{"formula": "the reaction HCOOH* → HCOO* + H* on Ir(211) precovered with 1.6 acac per nm²", "case": "1.82 nm² cell, acac: acetylacetonate", "xc": "RPBE//rev-vdW-DF2", "remark": "the layer rearranges into a lower form than its reference; the layer has a lower arrangement that the search missed; counts from the reactant's rearranged layer; the top may be too high, as its layer is in a higher form than the reactant's; the search may have missed a lower arrangement of the layer", "ETS − EIS, with the adsorbed reactant as initial state [eV]": 0.22, "reverse activation energy relative to the separately adsorbed products [eV]": 1.43}
{"formula": "CH₃CH₂OH* → CH₂CH₂OH* + H* on Ru(0001) precovered with 1.3 cod nm⁻²", "case": "1.59 nm² cell, cod: 1,5-cyclooctadiene", "xc": "rev-vdW-DF2", "remark": "this method missed its lab check on clean surfaces' barriers", "ETS − EIS, with the adsorbed reactant as initial state [eV]": 0.66, "reverse activation energy relative to the separately adsorbed products [eV]": 0.82}